First-principles data

Q: What does r²SCAN give for Cu3AmS3 (space group P-31m)?
A: The net moment is 0.86 μB per atom.